Q: What does r2SCAN+U give for NiTiMoO6 (P42nm)?
A: The energy above hull is 57 meV/atom and the density is 5.19 g/cm³.